formula; symmetry; case; theory; remark; result
GaP; F-43m; C on P's site at the P core of the Lomer edge dislocation, Burgers vector 1/2⟨110⟩, line along ⟨110⟩, glide plane (001), core structure: 5/7 ring, one defect per 15.4 Å of line; dielectric-dependent r2SCAN hybrid on r2SCAN geometries; "the same calculation in r2SCAN missed its lab check in Si; includes the potential of a charged line, which depends on the cell; the crystal between the cell's cores is strongly sheared"; binding energy to the dislocation in charge state -1 (positive = attractive) 1.36 eV
amorphous GaZnO_x (Ga/Zn = 1/1); -; "Zn atom (neighbours O at 1.92, 1.98, 1.99 and 1.99 Å; nearest metal Zn at 2.97 Å; 4.12 Å from the defect) at an O vacancy holding one H (charge 0; as H on metal; the missing O was bonded to 2 Ga and 1 Zn; nearest metals Ga at 1.9 Å, Ga at 2.0 Å, Zn at 3.4 Å, Ga at 3.7 Å and Ga at 3.7 Å)"; LAK on r2SCAN geometries; "not checked against measurements; a learned potential made the glass; the isotropic part lacks core polarization; this form is never the stable one in HSE06"; "isotropic HFCC of ⁶⁷Zn 8.1 MHz; smallest-magnitude principal value of the ⁶⁷Zn hyperfine tensor 7.8 MHz; intermediate-magnitude ⁶⁷Zn A-tensor principal component 8.0 MHz; zinc-67 principal hyperfine parameter A of largest magnitude 8.6 MHz"
reaction SiH3CH3* → CH3* + SiH3* on Ru/Si-terminated CsCl-type RuSi(110) precovered with 2.1 tmm per nm²; -; 0.97 nm² cell, tmm: trimethylenemethane; harmonic transition-state theory on RPBE//rev-vdW-DF2; the surface itself rearranges; "log₁₀(k_−1/s⁻¹), reverse step, per site with θ = 1 for each reacting adsorbate, T = 300 °C -3.7; log10(reaction probability per collision from the gas) at 300 °C, site blocking by the layer ignored -18.8"
dissociation step *IrH(PF₃)₄ → *IrH(PF₃)₃ + *PF₃ on P/Ir(111) with 5.0 P atoms per nm² already on the surface; -; 1.61 nm² cell; rev-vdW-DF2; this method missed its lab check on clean surfaces' barriers; "transition-state energy relative to the adsorbed reactant 0.85 eV; transition-state level on the energy profile, with the gas-phase reactant as zero 0.29 eV"
baddeleyite-type HfO₂; -; Ti–H defect pair (Ti_Hf–Hᵢ), net spin 0 μB at charge +1 and 1 μB at charge 0, in a metastable form at charge +1; DFT-r2SCAN; "the host also self-traps holes; such barriers missed their lab check, and real ones can be far lower"; "classical barrier to hole trapping by the defect in charge state 0, from configuration-coordinate curves 1.20 eV; ΔE_b for h⁺ capture (Marcus), initial charge state 0 1.04 eV"
hexagonal N1 Nb1; No. 187; In diffusion by exchange with a vacancy, on Nb's site, paired with a vacancy of Nb; DFT-r2SCAN; "not checked against measurements; activation energies built on it missed their lab check"; "migration barrier within the (001) plane 3.14 eV; upper limit on the migration energy for diffusion in all three dimensions 3.50 eV; maximum saddle-point energy of the dopant-moving jumps, with the lowest dopant–vacancy pair as zero 1.41 eV"
O3 adsorbed on fluorinated α-Al2O3(1-102), with 8.2 terminal F and 8.2 bridging F per nm²; -; coverage 0.82 per nm², intact; rev-vdW-DF2//r2SCAN+rVV10; "not checked against measurements; the surface is metastable, as it has a lower form; a bond of the surface opens"; adsorbate binding energy E_b (more negative = stronger binding) -0.76 eV
Si dangling bond (backed by two N and one O) with an added NH₂ near the Si₄O₅N₂/Si(001) interface; -; 4.1 Å into the amorphous Si4O5N2 from interface 1; HISS; "one site in one model; shallow levels aren't counted; a lower structure may be missing; the passivant also bonds to other atoms"; Fermi-level-independent charge state within the band gap of Si 0.00 e
the reaction SiBr* + H* → HBr* + Si* on Si-terminated Mo5Si3(110); -; -; rev-vdW-DF2; this method missed its lab check; ΔE‡ from the separately adsorbed reactants 1.87 eV
polar o-Hf₀.₅Zr₀.₅O₂ co-doped on the cation sublattice with Mg (3.12%) and Ta (6.25%); -; stress-free, one quasi-random Zr15Hf14Ta2MgO64 cell, uniform polarization reversal through the tetragonal structure; r2SCAN+rVV10; -; "transition-state cell volume normalised by the number of cation sites 33.44 Å3; calculated E_gap (at the transition state) 4.41 eV"
a-HfO₂ on a-SiO₂; -; "O atom (bonded to 1 Si at 1.59 Å and 1 Hf at 2.08 Å with an angle of 131°; 2.5 Å from the defect's centre; 0.5 Å into the amorphous SiO2 from the interface) at interstitial H (charge -1; 0.4 Å into the amorphous SiO2 from the interface) in a stack"; DFT-HSE06; "one small model of the interface; includes a wider rearrangement of the stack"; IAO atomic charge of oxygen in the electronic ground state -0.91 e
cubic Y2O3; Ia-3; Ge on Y's site, on the Y site with 6 O neighbours at a mean 2.28 Å, net spin 0 μB at charge -1 and 1 μB at charge -2, in a metastable form at charge -1; HISS; -; "ΔQ (-1/-2) 6.02 amu^½ Å; maximum ionic displacement between the -1 and -2 charge states 0.64 Å"
monoclinic Ga1 In1 O4 Zn1; No. 10; oxygen divacancy (v_O–v_O), Ga and Zn ordered in rows, charge +1, spin 1/2, on the O site with 3 In and 1 Zn at a mean 2.12 Å and the O site with 3 In and 1 Zn at a mean 2.12 Å, about C2h symmetry, nucleus: Ga with 5 O at 1.88 to 2.15 Å, 3.62 Å from the atom with the most spin, mean of 4 alike; DD-PBE0 on HSE06 geometries; "this charge is never the stable one; the isotropic part lacks core polarization"; "isotropic hyperfine parameter a(⁶⁹Ga) 14.8 MHz; axial hyperfine coupling constant b of ⁶⁹Ga (with A∥ = a + 2b) 0.15 MHz"
free-standing α-Ga₂O₃ in the corundum structure (R3̄c, (101̄0) slab, thickness = 10 cation layers); -; indexed on a 5.0 × 5.0 × 13.4 Å cell, with 3 HF taken up on each face per 67 Å² cell; r2SCAN+rVV10; not checked against measurements; "avg. bond length of surface F (bound to 1 cation) 1.81 Å; average Bader charge of surface F bonded to 1 cation -0.75 e; mean bond length of surface fluorine with 2 cation neighbours 1.97 Å; mean net Bader charge of surface F coordinated to 2 metal atoms -0.76 e; mean bond length of surface oxygen with 2 cation neighbours 1.83 Å; mean net Bader charge of surface O coordinated to 2 metal atoms -1.23 e"
Ti-substituted Pca2₁ Hf₀.₂₅Zr₀.₇₅O₂, 3.12% of cation sites; -; stress-free, one quasi-random Zr24Hf7TiO64 cell; DFT (LDA); not checked against measurements; ε_∞ (mean) 5.50
unsupported 8-cation-layer (101) slab cleaved from ferroelectric o-Hf₀.₅Zr₀.₅O₂ (Pca21); -; polar axis c, Hf and Zr in alternate planes, with 3 HF taken up on each face per 37 Å² cell; one-shot HSE06 on r2SCAN+rVV10 orbitals and geometries; "not checked against measurements; includes the effect of the field from its faces' net charge; it may have no barrier to the lower form; only metastable"; "surface excess energy per unit area relative to the parent crystal and gaseous HF at 0 K, averaged over both sides -0.656 J/m2; E_form from bulk monoclinic P21/c and free molecular HF at 0 K -122.2 meV per cation"
the aqueous cleavage of the Si-N bond of Si(OH)3-NHSi(CH3)3 (a cluster model of SiCN) by water (helped by H3PO4); -; 3 further explicit waters, etchant at 1 mol/L, associative path; LC-ωPBE-D3(BJ)/SMD//B3LYP-D4; "this method missed its lab check; in ωB97M-V/SMD it lies below a neighboring minimum, so is no barrier from that side"; Gibbs free energy change from the isolated reactants to the second transition state (hydrogen transfer) at 25 °C 11.7 kJ mol⁻¹
cubic Ga1 Sb1; No. 216; in biaxial tension in (111), equal strains in the plane, free along its normal; DFT-r2SCAN; -; "out-of-plane strain at 0.8% biaxial strain -0.3 %; out-of-plane strain at 2% biaxial strain -0.8 %; out-of-plane strain at 4% biaxial strain -1.6 %; out-of-plane strain at 6% biaxial strain -2.4 %; out-of-plane strain at 8% biaxial strain -3.2 %; out-of-plane strain at 10% biaxial strain -3.9 %"
CH₂C(CH₂)N adsorbate on Al/Cu-terminated η2-CuAl(001) slab (axes b < c < a); -; -; optB88-vdW//rev-vdW-DF2; the same calculation in rev-vdW-DF2 missed its lab check; formation energy w.r.t. CH₄(g) + NH₃(g) + H₂(g) 1.94 eV
4H-SiC; P63mc; Ga on Si's site next to Ti on Si's site, 4H polytype, charge 0, spin 1/2, on the hexagonal site of Si and the quasi-cubic site of Si, about Cs symmetry, nucleus: Si with 4 C at 1.86 to 1.89 Å, 1.86 Å from the atom with the most spin, mean of 2 alike; PBEsol on HSE06 geometries; "probably depends on the cell's size; the isotropic part lacks core polarization"; "isotropic part of the ²⁹Si hyperfine tensor 5.49 MHz; ²⁹Si dipolar hyperfine coupling T (A∥ = a_iso + 2T) 0.16 MHz"
bare CoSi2(111), ending in a Si-Co-Si trilayer; -; ordered monolayer of the thiol C10H5F17S (R-SH → RS* + ½ H2, R = 1H,1H,2H,2H-perfluorodecyl), 2.73 molecules per nm², 1 per cell; rev-vdW-DF2; -; "tail gauche bond count 0 per cell; mean count of surface attachment bonds 2 per molecule; adsorbate sulfur to surface silicon bond length 2.21 Å; adsorbate sulfur to surface cobalt bond length 2.29 Å"
reaction Ti(CH3)Cl3(g) + 7/2 [AlH(CH3)2]2(g) → TiAl(s) + 3 Al(CH3)3(g) + 3 Al(CH3)2Cl(g) + 7/2 H2(g); -; -; ωB97M(2) with measured sublimation enthalpies and rev-vdW-DF2's formation energy of the solid; the same calculation in ωB97M-V missed its lab check; change in enthalpy on reaction, ΔH, at 298 K 0.73 eV
amorphous In-Ga oxide (In:Ga = 3:1); -; "In atom (bonded to 6 O; 2.63 Å from the defect) at interstitial H (charge -1; as a hydroxyl; nearest metals Ga at 2.4 Å, In at 2.6 Å, In at 2.7 Å, In at 2.8 Å and In at 2.9 Å)"; DFT-r2SCAN; "not checked against measurements; a learned potential made the glass; metals trap two of the electrons, and in HSE06 such forms are almost never as stable as charge +1; includes a lasting rearrangement of the glass; without the cell's charged background, about 0.2 eV higher per unit of positive charge; with the core hole its sign may differ"; "In 1s XPS binding energy shift (initial-state approximation) referenced to the mean of all In sites in the defect-free film -0.05 eV; In 1s binding energy shift in the initial-state approximation, relative to the same atom without the defect 0.12 eV"
amorphous multicomponent oxide with In, Ga and Zn cations in a mole ratio of 2:1:2; -; Ga atom (bonded to 5 O at 1.90 to 2.04 Å), defect-free, quenched sample 7; HSE06 on r2SCAN geometries; "such values missed their lab check; a learned potential made the glass"; ⁷¹Ga quadrupolar coupling constant C_Q 17.0 MHz
splitting of chemisorbed CH₂ into adsorbed CH and a hydrogen adatom on Al-terminated Ni₂Al₃(101̄1); -; -; rev-vdW-DF2; not checked against measurements; reaction energy with each species adsorbed separately -0.58 eV
*RuCl₂(CO)₃ decomposition to *RuCl₂(CO)₂ + *CO over the Al-terminated (100) facet of RuAl already covered by 3.7 Cl adatoms per nm²; -; 1.07 nm² cell; harmonic transition-state theory on rev-vdW-DF2; "this method missed its lab check on clean surfaces' barriers; the search may have missed a lower arrangement of the layer; may be too fast, as any rise to the separated fragments isn't counted"; "log10 of the rate constant of the forward reaction in s⁻¹ at 200 °C 1.0; log10 of the rate constant of the forward reaction in s⁻¹ at 300 °C 2.8; log10 of the rate constant of the forward reaction in s⁻¹ at 400 °C 4.1; log10(reaction probability per collision from the gas) at 300 °C, site blocking by the layer ignored 0.0"
O vacancy near the SiO₂/Si₀.₅Ge₀.₅(001) interface, with Si₀.₅Ge₀.₅ strained to Si; -; 2.0 Å into the amorphous SiO2 from interface 1, total charge 0, reaction: Si-Si + HF → Si-F + H-Si; HISS; "one path at one site in one model; an end point may not be fully relaxed; not checked against measurements"; initial-state energy relative to the isolated neutral site and gas-phase HF -0.06 eV
amorphous Ga-Zn oxide (Ga:Zn = 5:1); -; "O atom (neighbours Ga at 1.84 Å (which has 3 O), Ga at 1.86 Å (4 O), Zn at 1.87 Å (4 O); 2.96 Å from the defect) at an O vacancy (charge 0; the missing O was bonded to 3 Ga; nearest metals Ga at 1.5 Å, Ga at 1.6 Å, Ga at 2.2 Å, Ga at 3.4 Å and Ga at 3.7 Å)"; r2SCAN with a full core hole; "such values missed their lab check; a learned potential made the glass"; "shift in the O K-edge absorption threshold with respect to the same atom without the defect -0.12 eV; ΔE_centroid (O K-edge XAS, relative to the same atom without the defect) -0.17 eV"
β-Si3N4(10-10) with 4.5 NH2 and 4.5 NH per nm²; -; band of the symmetric N-H stretch of NH2 bonded to Si (2 modes per cell) at the reacting site after the step N-H* + HfCl4 → N-HfCl3* + HCl, 1.3 nm² cell; r2SCAN+rVV10; the product may have lower forms; "average length of the stretching bonds 1.011 Å; k_∥ (Cartesian, interatomic, along the bond) 42.1 eV/Å²"
a free-standing (-111) film of 6 cation layers cut from monoclinic (P21/c) Hf0.5Zr0.5O2; -; Hf and Zr in alternate planes, with 2 H2O taken up on each face, doped with 1 Si for Hf per 44 Å² cell, dopants in the outermost cation layer at the face with the higher vacuum level before doping; r2SCAN on r2SCAN+rVV10 geometries; "the same calculation in r2SCAN+rVV10 missed its lab check; includes a lasting rearrangement of the host"; ΔE_seg of Si from the film centre (favourable if < 0) -1.253 eV per Si
TS1 along the water-only, solution-phase Si-Si bond-cleavage path of Si(SiH₃)(OH)₂-SiH₃, a Si cluster model; -; "6 further explicit waters, in pure water, associative path; at this point: Si-O forms and H transfer"; ωB97M-V/SMD//B3LYP-D4; -; "Wiberg bond order (WBO) of the silicon–silicon bond to the leaving group 0.81; charge of the central Si in Knizia's intrinsic atomic orbital scheme 1.15 e; IAO atomic charge on the departing Si atom 0.19 e; Wiberg index for the partially formed Si-O bond 0.36"
low-cristobalite SiO₂(101) (single-silanol coverage: 4.9 nm⁻²); -; band of the O-H stretch of hydrogen-bonded OH bonded to Hf and Si (one mode per cell) at the reacting site before the step O-HfCl3* + H2Se → O-HfCl2(SeH)* + HCl (earlier: HfCl4 binds at O-H and loses Cl as HCl), 1.6 nm² cell; HSE06-D3(BJ); such values missed their lab check in r2SCAN+rVV10; harmonic wavenumber 3656 cm-1